Compound, Symmetry, Functional, Remark, Formation energy [eV atom⁻¹]
Au4MnSe4, No. 121, MACE-MPA-0 (machine-learned potential), -, -0.02
Ni3Zn, No. 139, DFT-r2SCAN, doubtful: it includes the strain energy of another functional's geometry, -0.12
Au2CuSn4, No. 166, DFT-HSE06, -, -0.07
BaTa7O9, P4/mmm, DFT-HSE06, -, -2.37
Ba2Cu2Cd2O5, No. 12, r2SCAN+D3(BJ)-ATM, -, -1.59
NaIn2Br3, No. 71, LAK, -, -1.32
TaMoNiAl, No. 216, rMS-RPBEl, -, -0.16
Ta2Co7, No. 12, DFT-r2SCAN, -, -0.11
K2YAsO4, No. 10, LAK, doubtful: it includes the strain energy of another functional's geometry, -2.10
IrAgZnGa, F-43m, DFT-HSE06, -, -0.20
rocksalt YS, No. 225, PET-OMat-S (machine-learned potential), -, -2.02
Ti5In4Al, No. 123, MACE-MPA-0 (machine-learned potential), -, -0.21
MgTaPt6, No. 123, BLYP, -, -0.74
CrPt, P4/mmm, DFT (LDA), doubtful: it includes the strain energy of another functional's geometry, -0.16
SnGe3Si10, No. 160, BLYP, doubtful: it includes the strain energy of another functional's geometry, 0.11
Cr3MnSe8, R-3m, DFT (LDA), doubtful: it includes the strain energy of another functional's geometry, -0.34